Compound; Space group; Functional; Result; expt.
KNiO2 (potassium nickel oxide); C2/m, no. 12; r2SCAN; "mass per unit volume 3.13 g cm⁻³; atomization energy per atom 4.14 eV/atom"; -
As3 S6 Sc1; P3, no. 143; r2SCAN+rVV10; "mass per unit volume 3.06 g cm⁻³; energy above the convex hull of competing phases 51 meV/atom; atomization energy per atom 3.82 eV/atom; DOS at EF 0.06 per eV per atom"; -
TiSnWO7 (titanium tin tungsten oxide); P2_1, no. 4; r2SCAN+rVV10; "mass per unit volume 6.64 g cm⁻³; energy above the convex hull of competing phases 24 meV/atom; atomization energy per atom 6.18 eV/atom"; -
TiV2O4 (titanium vanadium oxide); P-3m1, no. 164; r2SCAN; "mass per unit volume 4.49 g cm⁻³; energy above the convex hull of competing phases 121 meV/atom; atomization energy per atom 6.29 eV/atom"; -
BiNbO4 (bismuth niobium oxide); Cc, no. 9; r2SCAN; "mass per unit volume 5.57 g cm⁻³; atomization energy per atom 5.54 eV/atom"; BiNbO4 (phase not stated): density = 7.297 g/cm³ (from XRD lattice parameters)
K4GeO3(NH2)2; P21/c; r2SCAN; "mass per unit volume 2.51 g cm⁻³; energy above the convex hull of competing phases 1 meV/atom; atomization energy per atom 3.57 eV/atom"; -
VO2 (vanadium oxide); P4/nmm, no. 129; r2SCAN+U; "mass per unit volume 4.32 g cm⁻³; energy above the convex hull of competing phases 125 meV/atom"; VO2 (monoclinic, P21/c): density = 4.65 g/cm³ (X-ray density)
Ca5La2Mn8O24 (calcium lanthanum manganese oxide); Pm, no. 6; r2SCAN+U; mass per unit volume 5.16 g cm⁻³; -
Ba1 O6 Sb2; P-31m, no. 162; r2SCAN+rVV10; "mass per unit volume 5.63 g cm⁻³; energy above the convex hull of competing phases -132 meV/atom; atomization energy per atom 4.90 eV/atom"; -
Ba1 Mn1 Sb1 Se4; P4/nbm, no. 125; r2SCAN; "mass per unit volume 4.75 g cm⁻³; energy above the convex hull of competing phases 88 meV/atom; atomization energy per atom 3.57 eV/atom"; -
Ir1 Se6 Sn1 Te1; P312, no. 149; r2SCAN+rVV10; "mass per unit volume 6.88 g cm⁻³; energy above the convex hull of competing phases 7 meV/atom; atomization energy per atom 3.60 eV/atom; DOS at EF 0.44 per eV per atom"; -
Al5 Be4 In4 Li1 N20 Si6; Pc, no. 7; r2SCAN; "mass per unit volume 4.40 g cm⁻³; energy above the convex hull of competing phases 50 meV/atom; atomization energy per atom 5.34 eV/atom"; -